Calculations on Ga2CaAs2 (P21/c) (keeping the BaGa2As2 lattice) with DFT-PBEsol yield a mean nearest-neighbour distance of 2.627 angstrom and an avg. NN distance at the Ca site (8 neighbors) of 3.338 angstrom. With DFT-PBEsol, we obtain for Cd4Zn4S3Te5 (P3m1) a density ρ of 5.459 g/cm³, a mean nearest-neighbour distance of 2.551 angstrom, a lattice constant a of 4.245 angstrom, a lattice parameter c of 28.17 angstrom and an avg. NN distance at the Cd site (4 neighbors) of 2.702 angstrom. Calculations on InHgPt (P3m1) (P3m1-ordered, unlike-pair fraction 33%) with DFT (LDA) yield a density of electronic states g(E) within roughly 0.4 eV on either side of the Fermi level of 0.389 states/eV per atom. With AM05, we obtain for Nb2VCN2 (P3m1) (remark: doubtful: it includes the strain energy of another functional's geometry) an E_f of -1.02 eV/atom. Calculations on Nb5Ta5Si6 (I-4) with MACE-MPA-0 (machine-learned potential) yield a lowest optical phonon frequency at Γ (imaginary shown as negative) of 104.9 cm^-1. Calculations on AlZn3PAs2 (P-6m2) with PET-OMAD-S (machine-learned potential) yield a lowest optical phonon frequency at Γ (imaginary shown as negative) of -68.65 cm^-1. Calculations on Al2SeS (R3m) with PBE+D3(BJ) yield an electron effective mass m* of 0.49 m_e. Calculations on InScLu2N4 (I-4m2) with DFT-r2SCAN yield a volume per atom of 12.8 Å^3/atom. With DFT-PBEsol, we obtain for Cd3MnSeTe3 (Amm2) (at 4 GPa) a magnetization M of 0.62 μB/atom. With PBEsol+D3(BJ), we obtain for ZnMgO2 (Pmc21) a volume per atom of 11.7 Å^3/atom. Calculations on NbTaLi2Se6 (R3) with MACE-MPA-0 (machine-learned potential) (remark: without LO-TO splitting) yield a top zone-centre optical mode of 277 cm^-1. Calculations on NaBiTi2O6 (sodium bismuth titanate) (Cmm2) (at 4 GPa) with DFT (LDA) yield a density ρ of 6.214 g/cm³, a mean nearest-neighbour distance of 1.951 angstrom and a d_min(Bi–any atom) of 2.301 angstrom. Experiment gives Na0.5Bi0.5TiO3 (alloy, rhombohedral perovskite, R3c) at ambient pressure a density of 6.01 g/cm³ (ceramic, X-ray density, powder XRD Rietveld). Calculations on BiAgNH (R3m) with rev-vdW-DF2 yield a directionally averaged hole effective mass (harmonic mean) of 0.612 m_e. With DFT-PBEsol, we obtain for Co4Li4PAs3 (Amm2) a density of electronic states g(E) within roughly 0.4 eV on either side of the Fermi level of 0.610 states/eV per atom. Calculations on ScAlN2 (P3m1) (at 5 GPa) with DFT-r2SCAN (remark: doubtful) yield an electron effective mass m* of 0.78 m_e. Calculations on Zn6Cd2S6TeSe (Pm) with DFT-PBEsol yield a lattice constant a of 6.841 angstrom, a b-axis length of 3.954 angstrom, a lattice parameter c of 13.22 angstrom, a density ρ of 4.790 g/cm³, a mean nearest-neighbour distance of 2.374 angstrom and a cell angle beta (conventional cell) of 99.88 degrees.